DFT results

Calculations on Cd2ZnSe3 (space group Imm2) with r2SCAN and r2SCAN+rVV10 yield a highest polar LO phonon frequency of 233 cm⁻¹.